compound & symmetry & functional & remark & formation energy [eV atom⁻¹] \\
\hline
L21 ZnNi$_2$Ge & - & revPBE & - & -0.21 \\
InScO$_3$ & R32, no. 155 & DFT (PBEsol) & - & -2.60 \\
ZrHf & Cm, no. 8 & PET-MAD-S 1.6 (machine-learned potential) & - & -0.01 \\
ZrSSe & Cm, no. 8 & PET-OMat-S (machine-learned potential) & - & -1.45 \\
ZrSiCSn & R3m & vdW-DF-C09 & doubtful: it includes the strain energy of another functional's geometry & 0.20 \\
CoNiCuAl & F-43m & RPBE & not the ground state & -0.17 \\
NbNiSi2 & I-4m2 & PET-OMat-S (machine-learned potential) & - & -0.37 \\
Ni$_2$CoGeSi$_2$ & Pm, no. 6 & DFT (PBEsol) & - & -0.46 \\